Relaxed structures from a DFT study of interstitial O near the interface of amorphous HfO2 on amorphous Al2O3

They can include metastable forms and reference structures, such as a clean host or a free molecule. Learned potentials proposed many of the starting structures, and made any amorphous part.

A periodic cell (Al52Hf40O159, charge +1, net moment 1 μB), relaxed in r2SCAN:
251
Lattice="11 0 0 0 11 0 0 0 23.3476" pbc="T T T"
Al 7.793 5.69 0.019
Al 3.278 7.089 0.131
O 0.764 4.48 0.161
Hf 0.045 6.513 0.268
Hf 1.175 9.457 0.368
O 2.415 0.111 0.525
Hf 4.694 2.263 0.47
O 9.666 3.055 0.535
O 3.757 5.389 0.562
O 7.135 7.226 0.626
Hf 8.159 1.828 0.831
Hf 4.494 9.965 1.042
O 10.047 8.208 1.147
Hf 8.058 8.917 1.091
O 1.729 7.549 1.208
O 4.426 7.768 1.404
O 8.592 10.96 1.455
O 7.463 4.93 1.609
O 0.998 1.913 1.681
O 6.31 9.796 1.806
Hf 5.348 5.777 1.909
O 4.391 1.075 2.002
O 5.051 3.699 1.975
O 10.177 5.608 2.011
Hf 0.072 3.74 2.174
O 0.852 9.845 2.352
O 7.028 1.724 2.605
O 3.402 9.893 2.707
Hf 2.326 0.697 2.775
O 1.636 4.396 3.063
Hf 2.87 7.954 3.141
Hf 10.627 8.332 3.161
O 8.431 9.011 3.169
Hf 8.425 5.23 3.361
O 3.883 6.234 3.365
Hf 7.376 10.868 3.39
O 9.54 3.45 3.546
O 6.584 6.427 3.503
Hf 5.287 2.591 3.694
O 1.132 7.176 3.736
O 3.466 1.804 4.131
O 9.401 6.937 4.18
O 7.081 3.927 4.349
O 1.242 0.835 4.449
O 8.959 0.535 4.484
O 4.512 4.189 4.626
Hf 2.602 5.099 4.642
Hf 7.447 7.902 4.744
O 6.333 9.714 4.715
O 3.184 8.457 5.022
O 10.745 9.144 4.986
O 6.456 1.509 5.147
Hf 8.387 2.481 5.075
Hf 10.752 0.089 5.5
O 1.877 3.467 5.576
Hf 5.707 5.52 5.663
O 7.739 6.01 5.744
O 5.742 7.549 5.871
Hf 4.631 9.255 6.04
O 4.172 0.232 6.059
Hf 2.622 1.596 6.114
O 10.049 5.062 6.122
O 1.329 6.02 6.056
Hf 10.536 7.154 6.082
O 10.267 2.06 6.195
O 8.556 8.585 6.225
O 3.809 5.795 6.508
O 1.408 10.998 6.831
O 8.083 3.157 6.92
O 4.328 2.788 6.984
Hf 0.623 4.108 7.031
Hf 5.636 1.212 7.195
O 0.911 8.188 7.313
O 9.892 10.6 7.415
O 7.716 0.803 7.512
O 6.276 4.994 7.541
Hf 8.419 5.094 7.494
Hf 7.916 9.814 7.59
Hf 2.549 6.936 7.668
O 5.872 10.09 7.677
O 1.589 2.407 7.837
O 9.59 6.907 7.852
O 3.699 8.673 7.857
Hf 9.408 1.781 8.1
O 10.051 3.793 8.422
O 1.484 5.32 8.412
Hf 0.636 9.915 8.365
O 3.853 0.763 8.625
Hf 4.846 4.024 8.607
O 5.978 2.354 8.914
O 4.101 5.893 9.299
O 10.974 0.804 9.369
O 8.389 9.23 9.377
Hf 4.281 9.916 9.424
O 8.366 5.474 9.544
Hf 2.213 1.638 9.601
O 3.161 3.506 9.69
O 2.117 10.333 9.742
O 2.199 7.303 9.918
Hf 9.417 7.322 9.863
O 10.977 8.678 9.918
O 8.836 2.179 10.005
O 5.797 8.446 10.014
Hf 2.164 5.232 10.304
O 5.868 10.944 10.391
Hf 9.568 4.05 10.528
O 0.751 3.795 10.551
O 5.608 3.984 10.784
Hf 5.622 1.893 10.866
Hf 4.548 7.119 10.86
O 10.515 6.052 11.01
Hf 7.245 9.601 11.069
O 3.735 1.469 11.21
O 3.637 8.938 11.223
Hf 10.187 0.833 11.29
Hf 1.521 8.882 11.334
O 8.369 7.863 11.5
O 1.288 1.448 11.567
O 8.245 0.265 11.772
O 3.207 5.965 12.008
O 6.136 6.482 12.033
O 10.161 2.682 12.129
O 8.242 4.434 12.061
Al 6.504 4.735 12.063
O 10.986 10.116 12.099
Al 0.868 3.17 12.21
Al 2.752 1.218 12.691
O 6.488 2.088 12.693
Al 10.734 6.287 12.765
O 1.11 7.462 12.821
Al 7.475 7.324 12.974
O 6.814 9.089 13
O 0.638 4.785 13.079
O 2.143 10.464 13.203
Al 8.131 1.327 13.33
O 2.27 2.938 13.309
O 4.258 0.663 13.629
O 9.062 6.341 13.574
Al 2.733 6.65 13.607
O 9.812 0.707 13.702
O 6.566 4.574 13.864
Al 0.35 10.668 13.853
Al 8.36 4.538 13.977
O 3.556 8.217 13.993
Al 5.64 1.555 14.18
Al 3.591 10.038 14.249
O 8.637 2.807 14.306
O 7.022 0.476 14.53
O 4.361 5.867 14.494
Al 1.529 4.153 14.621
O 6.746 7.299 14.744
Al 6.838 9.711 14.665
O 0.892 1.239 14.8
Al 10.238 2.126 14.89
O 1.93 5.908 15.05
Al 4.897 7.53 15.012
Al 5.362 4.596 15.132
O 10.862 9.65 15.222
O 10.857 3.823 15.332
O 5.185 9.513 15.318
O 5.232 2.773 15.414
O 8.245 9.174 15.598
O 8.433 5.199 15.796
O 3.106 10.866 15.767
Al 2.245 1.435 15.893
O 2.467 3.292 15.892
Al 8.221 7.297 15.865
O 9.993 7.081 16.204
O 9.714 1.22 16.322
Al 9.357 10.418 16.318
Al 10.271 5.197 16.413
Al 0.075 8.453 16.51
O 4.281 7.352 16.678
Al 2.331 6.323 16.782
O 5.849 4.883 16.881
Al 4.354 10.321 16.996
Al 5.536 2.388 17.179
O 1.646 7.96 17.192
Al 7.635 4.68 17.326
O 0.768 5.537 17.319
O 5.349 0.708 17.423
O 7.277 2.86 17.374
Al 8.562 1.671 17.542
O 7.358 7.16 17.468
O 8.038 0 17.562
O 2.442 1.658 17.599
O 10.33 9.669 17.634
Al 2.518 3.484 17.694
Al 5.608 7.612 17.805
O 9.63 4.42 17.944
O 3.213 5.209 17.878
O 5.501 9.328 18.045
O 2.934 10.139 18.219
O 4.391 3.157 18.401
Al 4.905 4.967 18.451
Al 6.866 10.297 18.629
Al 2.138 8.691 18.735
O 1.195 3.596 18.904
Al 2.491 0.675 19.022
Al 0.175 5.091 18.986
O 9.184 2.073 19.117
O 7.64 5.138 19.074
O 5.322 6.569 19.169
Al 8.036 6.999 19.236
Al 10.666 10.378 19.218
O 0.736 0.745 19.409
O 7.692 8.906 19.442
O 9.755 6.876 19.511
Al 8.854 3.856 19.577
O 0.69 9.025 19.707
O 1.127 6.265 19.968
O 3.087 7.888 19.976
O 6.823 0.452 20.073
O 4.099 0.12 20.161
O 2.657 2.002 20.245
Al 0.878 2.406 20.183
O 5.359 4.409 20.259
Al 3.964 3.169 20.359
O 9.487 10.791 20.432
Al 8.361 1.303 20.526
O 10.348 4.148 20.537
Al 0.021 7.572 20.472
Al 2.685 6.252 20.792
O 3.212 10.324 20.777
O 7.887 3.054 20.865
O 7.265 7.028 20.949
Al 5.783 6.056 20.952
O 2.989 4.492 21.129
Al 7.264 8.759 21.138
Al 5.551 0.368 21.324
Al 4.043 8.637 21.295
O 5.099 2.217 21.388
O 5.633 9.432 21.377
Al 6.41 3.478 21.631
O 4.38 6.897 21.754
O 0.46 2.371 21.932
O 0.089 8.067 22.189
Al 9.525 10.628 22.18
O 8.454 1.015 22.317
Al 10.378 3.839 22.379
O 6.461 5.088 22.37
O 1.964 6.318 22.444
O 8.34 9.32 22.428
O 9.45 5.503 22.714
Al 2.513 4.517 22.911
O 3.164 8.874 22.873
O 0.07 10.927 22.923
O 5.174 0.345 23.037
O 2.837 2.75 23.22
Al 1.337 1.506 23.29
O 6.609 2.704 23.288

A periodic cell (Al52Hf40O159), relaxed in r2SCAN:
251
Lattice="11 0 0 0 11 0 0 0 23.3476" pbc="T T T"
Al 7.676 5.814 0.005
O 0.798 4.552 0.144
Hf 4.798 2.138 0.445
Hf 10.955 6.548 0.377
O 7.009 7.391 0.416
O 9.742 3.03 0.551
O 3.998 5.49 0.625
Hf 8.154 1.816 0.765
Hf 4.656 10.069 0.842
Hf 7.973 8.948 1.116
O 9.691 7.928 1.333
O 4.277 8.017 1.333
O 1.159 8.005 1.411
O 8.546 10.99 1.498
O 1.226 1.819 1.632
O 7.397 5.08 1.629
O 2.643 10.027 1.557
O 4.298 0.841 1.943
O 5.021 3.518 1.984
O 6.259 9.771 2.028
O 10.236 5.497 2.075
Hf 0.12 3.67 2.178
Hf 5.209 5.504 2.294
O 6.954 1.754 2.568
Hf 2.342 0.656 2.94
Hf 2.785 8.261 2.859
O 1.68 4.459 3.004
Hf 10.661 8.437 3.153
O 0.659 10.234 3.239
Hf 8.481 5.271 3.318
O 8.472 9.119 3.251
O 3.76 6.584 3.359
Hf 7.423 10.955 3.416
O 9.598 3.437 3.52
O 6.618 6.474 3.559
Hf 5.423 2.662 3.798
O 1.297 7.289 3.829
O 3.63 1.869 4.14
O 9.408 6.968 4.16
O 3.434 9.577 4.207
O 4.652 4.545 4.252
O 7.178 3.976 4.355
O 9.048 0.642 4.479
O 1.288 1.319 4.535
Hf 2.449 5.443 4.554
Hf 7.438 7.991 4.726
O 6.463 9.875 4.877
Hf 8.53 2.569 5.126
O 10.659 9.021 5.139
O 6.58 1.572 5.182
Hf 10.902 0.037 5.258
O 2.025 3.71 5.603
Hf 5.655 5.693 5.694
O 5.585 7.699 5.684
O 7.664 6.164 5.861
Hf 4.62 9.494 5.882
O 4.216 0.439 6.137
Hf 2.644 1.78 6.097
O 9.916 4.998 6.055
O 1.164 6.082 6.074
Hf 10.4 7.198 6.097
O 10.329 2.16 6.216
O 3.693 6.039 6.328
O 8.5 8.533 6.301
O 1.457 0.002 6.694
O 4.476 2.98 6.936
O 8.032 3.175 6.979
Hf 0.574 4.145 6.959
Hf 5.723 1.344 7.217
O 0.875 8.222 7.33
O 9.909 10.654 7.301
Hf 8.358 5.114 7.518
O 7.744 0.852 7.605
O 6.206 5.134 7.576
O 3.628 8.783 7.649
Hf 7.917 9.872 7.564
O 5.851 10.162 7.625
Hf 2.462 7 7.687
O 1.612 2.449 7.809
O 9.603 6.855 7.898
Hf 9.471 1.797 8.086
Hf 0.634 10 8.27
O 10.062 3.833 8.43
O 1.488 5.316 8.379
O 3.901 0.87 8.669
Hf 4.903 4.076 8.697
O 6.03 2.406 8.971
O 10.996 0.83 9.345
O 4.105 5.947 9.289
O 8.382 9.259 9.347
Hf 4.276 9.947 9.31
Hf 2.221 1.689 9.608
O 8.343 5.482 9.573
O 3.171 3.556 9.665
O 2.133 10.379 9.668
O 2.18 7.341 9.862
Hf 9.442 7.357 9.862
O 5.779 8.468 9.946
O 10.975 8.74 9.874
O 8.888 2.189 10.007
Hf 2.151 5.258 10.271
O 5.827 10.949 10.392
Hf 9.576 4.065 10.517
O 0.779 3.796 10.553
O 5.591 4.002 10.821
Hf 5.602 1.889 10.894
Hf 4.545 7.165 10.856
O 10.545 6.072 10.996
Hf 7.232 9.62 11.038
O 3.707 1.552 11.241
O 3.625 8.978 11.157
Hf 10.187 0.863 11.285
Hf 1.508 8.917 11.293
O 8.369 7.889 11.478
O 1.282 1.458 11.573
O 8.239 0.275 11.754
O 3.19 5.988 11.972
O 6.14 6.512 12.014
O 10.167 2.71 12.129
O 8.25 4.446 12.061
Al 6.516 4.767 12.065
O 10.984 10.126 12.083
Al 0.871 3.191 12.223
Al 2.741 1.22 12.717
O 6.488 2.081 12.7
Al 10.746 6.296 12.763
O 1.115 7.478 12.8
Al 7.487 7.345 12.955
O 6.818 9.104 12.974
O 0.643 4.795 13.096
O 2.135 10.467 13.198
Al 8.129 1.323 13.329
O 2.245 2.923 13.353
O 4.272 0.635 13.598
O 9.066 6.365 13.559
Al 2.723 6.622 13.601
O 9.827 0.723 13.67
O 6.577 4.585 13.855
Al 0.346 10.664 13.855
Al 8.369 4.534 13.974
O 3.555 8.198 13.956
Al 5.637 1.531 14.182
Al 3.592 10.024 14.232
O 8.635 2.8 14.303
O 4.361 5.844 14.449
O 7.028 0.461 14.524
Al 1.528 4.097 14.67
O 6.754 7.308 14.715
Al 6.842 9.693 14.656
O 0.88 1.201 14.862
Al 10.233 2.11 14.903
Al 4.895 7.511 14.979
Al 5.372 4.588 15.12
O 1.939 5.853 15.066
O 10.846 9.632 15.206
O 10.846 3.806 15.344
O 5.183 9.492 15.284
O 5.236 2.765 15.395
O 8.25 9.166 15.594
O 3.114 10.842 15.749
O 8.437 5.196 15.779
Al 8.241 7.274 15.834
Al 2.201 1.353 16.02
O 2.408 3.207 15.981
O 10.011 7.059 16.18
O 9.682 1.199 16.318
Al 10.265 5.172 16.444
Al 9.335 10.402 16.361
Al 0.071 8.44 16.486
O 4.31 7.326 16.642
O 5.872 4.9 16.844
Al 2.283 6.246 16.805
Al 4.363 10.269 16.977
O 1.631 7.904 17.14
Al 5.537 2.345 17.161
Al 7.647 4.661 17.323
O 5.358 0.664 17.388
O 7.271 2.838 17.375
O 0.731 5.507 17.392
O 7.407 7.17 17.442
Al 8.561 1.658 17.567
O 10.377 9.673 17.64
O 8.035 10.983 17.6
O 2.487 1.545 17.73
Al 5.649 7.584 17.746
Al 2.56 3.381 17.782
O 9.58 4.36 17.923
O 3.192 5.17 17.897
O 5.53 9.29 18.013
O 2.943 10.054 18.143
O 4.418 3.143 18.326
Al 4.902 4.937 18.409
Al 2.132 8.642 18.662
Al 6.832 10.301 18.669
O 1.179 3.543 18.974
O 9.219 2.039 19.133
Al 0.171 5.057 19.073
O 7.631 5.147 19.068
O 5.368 6.543 19.098
Al 2.771 0.509 19.208
Al 8.073 7.031 19.208
Al 10.738 10.354 19.246
O 9.802 6.875 19.428
O 7.68 8.92 19.477
O 0.928 0.593 19.56
Al 8.822 3.84 19.576
O 0.726 8.961 19.716
O 3.11 7.877 19.882
O 6.758 0.437 20.115
O 1.144 6.21 20.112
Al 1.036 2.267 20.182
O 5.34 4.389 20.206
O 2.798 2.003 20.272
O 3.998 10.648 20.321
O 9.524 10.759 20.427
Al 8.329 1.261 20.514
Al 3.977 3.236 20.498
Al 0.018 7.526 20.468
O 10.223 4.293 20.569
O 7.827 3.003 20.799
Al 5.88 6.04 20.824
Al 2.747 6.333 20.86
O 7.356 7.023 20.91
Al 4.116 8.919 20.932
O 3.01 4.572 21.245
Al 7.309 8.744 21.207
Al 5.363 0.324 21.342
O 5.098 2.25 21.504
O 4.49 6.901 21.588
O 5.713 9.384 21.578
Al 6.431 3.483 21.651
O 0.486 2.469 21.883
O 0.091 8.02 22.189
Al 9.56 10.623 22.185
O 8.6 1.082 22.29
O 6.505 5.115 22.255
Al 10.368 3.914 22.369
O 3.267 8.888 22.533
O 8.403 9.336 22.467
O 2.286 0.314 22.598
O 2.161 6.492 22.659
O 3.725 0.426 22.776
O 9.399 5.547 22.82
Al 2.615 4.677 23.035
O 0.018 10.755 23.079
O 5.902 0.401 23.155
Al 1.504 1.819 23.199
Al 3.79 7.14 23.223
Hf 1.415 9.408 23.244
O 2.952 2.927 23.314
O 6.669 2.867 23.34

A periodic cell (Al52Hf40O159), relaxed in r2SCAN:
251
Lattice="11 0 0 0 11 0 0 0 23.3476" pbc="T T T"
Al 7.756 5.82 0.01
O 0.823 4.655 0.178
O 7.077 7.413 0.346
Hf 4.722 2.187 0.431
Hf 0.024 6.689 0.414
O 2.465 0.104 0.48
O 9.692 3.141 0.522
O 3.97 5.437 0.61
Hf 8.197 1.874 0.819
Hf 7.98 8.986 1.089
Hf 4.46 10.059 1.135
O 1.368 8.363 1.172
O 9.768 8.049 1.299
O 8.621 0.003 1.397
O 4.291 7.94 1.51
O 1.005 1.945 1.646
O 7.419 5.118 1.634
O 5.09 3.558 1.938
O 6.277 9.867 1.931
O 4.388 1.079 2.018
O 10.184 5.571 2.046
Hf 0.084 3.76 2.175
Hf 5.213 5.511 2.293
O 7.052 1.757 2.585
O 3.296 10.05 2.802
Hf 2.246 0.805 2.882
O 1.656 4.391 3.092
Hf 2.766 8.13 3.104
Hf 10.607 8.627 3.134
O 8.412 9.134 3.222
O 0.601 10.388 3.202
O 3.685 6.383 3.343
Hf 8.478 5.299 3.36
O 9.566 3.47 3.527
O 1.025 7.294 3.533
Hf 7.366 10.928 3.457
O 6.564 6.468 3.588
Hf 5.367 2.571 3.709
O 9.376 7.03 4.143
O 3.575 1.874 4.184
O 4.658 4.44 4.278
O 7.132 3.947 4.352
O 9.018 0.587 4.47
O 1.302 1.323 4.589
Hf 2.582 5.217 4.639
Hf 7.457 7.956 4.751
O 6.349 9.763 4.793
O 3.16 8.511 5.02
O 6.541 1.488 5.118
Hf 8.48 2.522 5.077
O 10.681 9.063 5.144
Hf 10.896 0.086 5.284
O 2.06 3.599 5.682
Hf 5.756 5.573 5.689
O 7.775 6.048 5.772
O 5.745 7.58 5.898
O 1.301 6.108 5.986
Hf 4.628 9.288 6.038
O 4.219 0.275 6.081
O 10.049 5.035 6.066
Hf 10.489 7.199 6.057
Hf 2.678 1.662 6.152
O 10.31 2.1 6.179
O 8.512 8.54 6.302
O 3.818 5.824 6.439
O 1.461 10.968 6.725
O 4.475 2.882 6.909
O 8.095 3.17 6.925
Hf 0.626 4.125 6.992
Hf 5.699 1.245 7.192
O 0.922 8.194 7.332
O 9.92 10.644 7.342
O 7.747 0.84 7.522
Hf 8.45 5.099 7.496
O 6.312 5.053 7.575
Hf 2.546 6.975 7.63
Hf 7.947 9.855 7.593
O 5.89 10.129 7.703
O 1.584 2.404 7.838
O 9.639 6.88 7.867
O 3.711 8.697 7.851
Hf 9.474 1.776 8.059
Hf 0.645 9.957 8.287
O 10.088 3.815 8.414
O 1.516 5.334 8.359
O 3.863 0.83 8.616
Hf 4.907 4.046 8.621
O 6.006 2.358 8.932
O 4.135 5.908 9.288
O 10.998 0.813 9.359
O 8.416 9.264 9.379
Hf 4.288 9.959 9.404
O 8.383 5.483 9.548
Hf 2.209 1.661 9.617
O 3.197 3.517 9.653
O 2.128 10.367 9.703
O 2.226 7.313 9.89
Hf 9.444 7.343 9.855
O 10.998 8.701 9.882
O 8.888 2.189 9.983
O 5.799 8.477 10.008
Hf 2.2 5.245 10.258
O 5.855 10.966 10.414
Hf 9.589 4.061 10.509
O 0.796 3.811 10.55
O 5.624 4.001 10.78
Hf 4.538 7.156 10.843
Hf 5.604 1.91 10.882
O 10.533 6.068 11.006
Hf 7.251 9.621 11.057
O 3.721 1.493 11.245
O 3.627 8.972 11.2
Hf 10.187 0.864 11.28
Hf 1.513 8.903 11.302
O 8.374 7.881 11.486
O 1.284 1.467 11.584
O 8.241 0.295 11.761
O 8.255 4.451 12.043
Al 6.522 4.772 12.04
O 3.202 5.973 11.989
O 6.134 6.511 12.008
O 10.172 2.717 12.117
O 10.982 10.127 12.079
Al 0.877 3.204 12.22
Al 2.737 1.229 12.73
O 6.465 2.088 12.704
Al 10.745 6.3 12.763
O 1.116 7.477 12.81
Al 7.473 7.346 12.957
O 6.817 9.11 12.987
O 0.635 4.799 13.108
O 2.13 10.475 13.209
Al 8.12 1.337 13.325
O 2.258 2.948 13.34
O 9.062 6.367 13.565
Al 2.728 6.639 13.607
O 4.223 0.672 13.693
O 9.819 0.729 13.675
O 6.581 4.614 13.836
Al 0.343 10.672 13.844
Al 8.37 4.552 13.954
O 3.533 8.22 13.99
Al 5.624 1.558 14.204
O 8.637 2.82 14.288
Al 3.558 10.033 14.28
O 7.021 0.484 14.527
O 4.359 5.889 14.47
Al 1.535 4.12 14.665
O 6.743 7.309 14.721
Al 6.827 9.721 14.658
O 0.88 1.224 14.835
Al 10.232 2.127 14.891
Al 4.889 7.552 15.001
Al 5.378 4.634 15.103
O 1.938 5.884 15.076
O 10.855 9.644 15.207
O 5.177 9.508 15.306
O 5.223 2.836 15.367
O 10.854 3.816 15.351
O 8.245 9.174 15.567
O 8.434 5.212 15.773
Al 8.239 7.289 15.817
O 3.026 10.774 15.821
Al 2.191 1.361 15.999
O 2.429 3.225 15.962
O 10.009 7.087 16.185
O 9.663 1.21 16.296
Al 9.341 10.411 16.304
Al 10.265 5.191 16.426
Al 0.086 8.463 16.509
O 4.313 7.378 16.676
Al 2.285 6.305 16.815
O 5.852 4.908 16.857
Al 4.344 10.314 17.03
Al 5.495 2.416 17.13
O 5.28 0.749 17.242
O 1.655 7.972 17.221
O 7.245 2.85 17.33
Al 7.638 4.65 17.296
O 0.728 5.563 17.369
O 7.397 7.182 17.434
Al 8.513 1.652 17.525
O 10.335 9.692 17.617
O 8.019 10.971 17.565
O 2.37 1.581 17.711
Al 2.515 3.421 17.762
Al 5.653 7.622 17.773
O 9.587 4.376 17.912
O 3.19 5.21 17.888
O 5.56 9.341 18.076
O 2.998 10.134 18.323
O 4.372 3.166 18.363
Al 4.887 4.974 18.422
Al 6.963 10.213 18.711
Al 2.147 8.7 18.776
O 1.179 3.639 18.963
Al 0.133 5.129 19.04
O 7.622 5.128 19.042
O 9.147 2.05 19.089
O 5.368 6.576 19.135
Al 2.418 0.584 19.204
Al 8.11 6.968 19.159
Al 10.612 10.4 19.217
O 9.844 6.754 19.379
O 7.886 8.864 19.439
O 0.643 0.79 19.461
Al 8.823 3.825 19.555
O 0.632 9.005 19.679
O 6.749 0.463 20.039
O 3.093 7.895 20.021
O 1.14 6.23 20.115
O 2.696 2.024 20.244
Al 0.905 2.43 20.22
O 5.331 4.398 20.233
Al 3.95 3.208 20.42
Al 10.993 7.532 20.428
O 9.433 10.792 20.436
Al 8.305 1.297 20.503
O 10.262 4.195 20.56
O 3.915 10.473 20.717
O 7.802 3.018 20.777
Al 5.931 6.017 20.855
Al 2.716 6.314 20.897
O 7.423 6.98 20.871
O 2.464 10.588 20.927
Al 4.299 8.69 21.1
Al 7.486 8.693 21.171
Al 5.462 0.291 21.318
O 3.01 4.563 21.251
O 5.9 9.393 21.299
O 5.059 2.192 21.423
Al 6.404 3.452 21.639
O 4.578 6.914 21.674
O 0.527 2.496 21.968
O 0.068 8.078 22.113
Al 9.572 10.714 22.202
O 8.513 1.099 22.299
O 6.577 5.076 22.273
Al 10.428 3.978 22.405
O 8.492 9.352 22.457
O 2.191 6.569 22.645
O 3.549 8.92 22.742
O 9.492 5.654 22.788
O 0.186 10.976 22.808
Hf 1.546 9.484 22.858
Al 2.595 4.611 23.035
O 5.308 0.3 23.076
Al 1.39 1.53 23.279
O 6.63 2.725 23.291
O 2.877 2.826 23.293
Al 3.799 7.132 23.344
